First-principles data

We ran DFT (r2SCAN) on H_i^{×} in C3OSc8Se4 (#166) (32-atom simulation cell) and found that its DOS near EF (about ±0.4 eV) is 0.300 states/eV per atom.